Computed values

## gaseous RuO2F⁺, cation of: fluorodioxoruthenium
ωB97M-V//ωB97X-D3(BJ) results
remark: a ground state's spin is unsure
ground-state spin multiplicity (2S + 1): 3